At the PBEsol level, D019 YAl<sub>3</sub> shows a N(E) within ~0.4 eV of E<sub>F</sub> of 0.343 states/eV per atom.